{"compound": "low-density amorphous InGaZnO4 (5.53 g/cm³)", "system": "O atom (neighbours Ga at 1.93 Å (which has 4 O), Ga at 1.96 Å (4 O), Ga at 1.97 Å (4 O), Ga at 2.13 Å (5 O); 2.21 Å from the defect) at an O vacancy (charge +2; the missing O was bonded to 2 Ga and 1 Zn; nearest metals Ga at 1.8 Å, Zn at 2.0 Å, Ga at 2.1 Å, Ga at 3.3 Å and Ga at 3.7 Å)", "method": "LAK ΔSCF on r²SCAN geometries", "remark": "not checked against measurements; a learned potential made the glass; without the cell's charged background, about 0.2 eV higher per unit of positive charge", "ΔEB(O 1s) with respect to the pristine-film O average [eV]": 1.55}
{"compound": "MoF6 on a-SiO2 with 2.1 OSiMe3 and 2.1 OH per nm²", "system": "non-dissociative adsorption, θ = 0.69 nm⁻²", "method": "r²SCAN+rVV10", "remark": "distant slab atoms move, so it may depend on the cell's size; one small patch, and a learned potential made the glass; the surface is metastable, as it has a lower form; at best metastable, as a reacted form is lower in r2SCAN+rVV10", "total Bader charge summed over the adsorbate atoms, net of nuclear charge [e]": -0.20, "vacuum level shift upon adsorption [eV]": -0.12}
{"compound": "decomposition of adsorbed CH3C(CH2)(CH3)N to adsorbed CH3C(CH3)N and adsorbed CH2 on the Mo(111) surface", "method": "RPBE//rev-vdW-DF2", "remark": "not checked against measurements", "reaction energy with each species adsorbed separately [eV]": -0.25}
{"compound": "F-terminated m-HfO2(-111) (18.3 F nm⁻²)", "system": "reaction Hf* + 4 F* + Al(CH3)3(g) → Hf vacancy + HfF3(CH3)(g) + AlF(CH3)2(g) at a top Hf atom (originally bonded to already come out onto the surface, 6.3 Å from its site, and has 6 F), rebuilt surface geometry, in-plane cell area 1.31 nm²", "method": "RPBE//r²SCAN+rVV10", "remark": "r2SCAN+rVV10 missed its lab check on which materials etch; the surface has many rebuilt forms, and lower ones may exist; the surface is metastable, as it has a lower form", "net reaction energy per atom removed [eV]": 1.18}
{"compound": "clean Ru(0001)", "system": "Sn atom (bonded to 4 N, and to 2 Ru of the surface) of intact adsorbed Sn(NMe2)4, at a coverage of 0.99/nm²", "method": "RPBE ΔSCF on r²SCAN+rVV10 geometries", "remark": "not checked against measurements; partly dissociated, with a bond stretched by over 18%; at best metastable, as a reacted form is lower", "core-level Sn 3d5/2 binding-energy shift (relative to Sn bonded to 4 N in gaseous Sn(NMe2)4, after adding the adsorbate-free surface's work function) [eV]": -1.34}
{"compound": "polar orthorhombic (Pca21) ZrO2 with Y on 12.5% of the cation sites and F on 6.25% of the anion sites", "system": "stress-free, one quasi-random Zr28Y4O60F4 cell, uniform polarization reversal with oxygen crossing the cation planes, through Pbcm", "method": "r²SCAN+rVV10", "remark": "this method missed its lab check; real films switch at far lower fields", "intrinsic Ec from the steepest slope of the path (forward) [MV/cm]": 13.7, "Ec,int from the path's maximum slope, backward direction [MV/cm]": 13.7}